{"formula": "ordered In0.5Al0.5P", "sg": "#115", "case": "Ge_In defect", "xc": "DD-RSH-CAM", "distance between Ge and its nearest neighbor P in the 0 charge state [Å]": 2.44, "Δr(Ge) from the lattice site, q = 0 [Å]": 0.01, "distance between Ge and its nearest neighbor P in the -1 charge state [Å]": 2.51, "Δr(Ge) from the lattice site, q = -1 [Å]": 0.02}